Computed values

At the PBEsol on r2SCAN+rVV10 geometries level, a substrate-free ultrathin film of anatase-type TiO2 (parent space group I41/amd, (101) orientation, 6 cation layers) (2×1 lateral cell (39 Å²), no adsorbates, 1 substitutional Ce at Ti sites, dopants in cation layer 1 from the surface) (remark: not checked against measurements) shows a solution energy (taking up fluorite CeO2 and giving off rutile TiO2) of 1.048 eV per Ce and a change on doping in the vacuum-level step (face near the dopants minus far face) of -1.39 eV.

At the rev-vdW-DF2 level, an ordered monolayer of the carboxylic acid C5H10O2 (R-COOH → RCOO* + ½ H2, R = butyl) on theta-TaN(0001) terminated by Ta (molecular coverage 3.84 nm⁻², 2 per periodic cell) (remark: this kind of calculation missed its lab check; a carboxylate has bent over, and binds through its carbon too) shows a monolayer thickness (from the uncoated surface's top atom to the molecules', not counting H) of 5.7 Å.

According to HSE06-D3//r2SCAN+rVV10, HCOOH adsorbed on aminated monoclinic HfO2(001), with 3.8 bridging NH2 and 3.8 bridging OH per nm² (0.95 intact molecules per nm²) (remark: not checked against measurements; the surface is metastable, as it has a lower form; at best metastable, as a reacted form is lower in r2SCAN+rVV10) has an adsorption energy (negative if bound) of -0.89 eV.

At the rev-vdW-DF2//r2SCAN+rVV10 level, the reaction N-SiH2Cl* + N → N-SiHCl* + NH (hydrogen abstraction by a radical; following N-H* + SiH2Cl2 → N-SiH2Cl* + HCl; the grafted Si is bonded to one NH of the surface) on β-Si3N4(0001) terminated with 6.0 NH2 and 6.0 NH groups per nm² (1.50 nm² supercell) (remark: not checked against measurements; no other adsorption site was searched) shows an adsorption energy before reaction (negative if bound) of -0.13 eV.